Computed values

| formula | symmetry | theory | remark | result |
|---|---|---|---|---|
| CHNH2* → NH2* + CH* on Al/Ni-terminated NiAl(110) | - | optB88-vdW//rev-vdW-DF2 | not checked against measurements | reaction energy (each species adsorbed separately) -0.48 eV |
| intermetallic SrPt3Al2 | P6/mmm | HSE06 | not checked against measurements; the lattice has imaginary phonons at 295 K in one or more functionals | product ρλ of resistivity and mean free path (constant mean free path, along a) 38.1 ×10⁻¹⁶ Ω m²; product ρλ of resistivity and mean free path (constant mean free path, along c) 7.46 ×10⁻¹⁶ Ω m²; product ρλ of resistivity and mean free path (constant mean free path, averaged over directions) 16.1 ×10⁻¹⁶ Ω m² |